Calculated properties

compound; symmetry; theory; remark; enthalpy of formation [eV atom⁻¹]; observed
Ti3In; P4/mmm; PBEsol; -; -0.12; -
ScAl2Ga2N5; R3m; LDA; -; -1.34; -
rhombohedral RhLiTe2; R-3m; r2SCAN; -; -0.62; -
ScSbCr2O6; R3; PBEsol; not the ground state; -2.12; -
tetragonal ordered AgSi0.5Sn0.5; P4/mmm; r2SCAN; -; 0.35; -
tetragonal Ga2CuV; P4/mmm; LDA; -; -0.23; -
tetragonal Zn2PtSrSi; I4mm; PBEsol; -; -0.55; -
ScKTe2; P-421m; LDA; -; -1.08; -
monoclinic Sr9Te2Se; C2/m; r2SCAN; -; -0.97; -
CuAgCdGeTe4; I-4; r2SCAN-L; -; -0.20; -
MoSi2-type Au2Al; I4/mmm; TPSS; doubtful: it includes the strain energy of another functional's geometry; -0.32; Au2Al (phase not stated): formation enthalpy = -25 kcal/mol, or -0.361 eV/atom (298 K)
ZrAuCu; P-6m2; HSE06; doubtful: it includes the strain energy of another functional's geometry; -0.36; -
hexagonal CuBaSi; P6_3/mmc; HSE06; -; -0.25; -
hexagonal Y3O; P6_322; LDA; doubtful: it includes the strain energy of another functional's geometry; -1.56; -
Ca3Sc2O6; I4/mmm; HSE06; -; -3.18; -
HgIn4Bi4Se; R3m; vdW-DF-C09; doubtful: it includes the strain energy of another functional's geometry; 0.02; -